## o-ZrO$_2$ (Pca2₁, polar), biaxial strain -2% in the (011) film plane, domain-wall-free switching along the path that swaps polar and spacer layers
DFT-PBEsol results
remark: the same calculation in r2SCAN+rVV10 missed its lab check; real films switch at far lower fields
intrinsic coercive field from the path's steepest slope (forward): 9.3 MV/cm
intrinsic coercive field from the path's steepest slope (backward): 9.3 MV/cm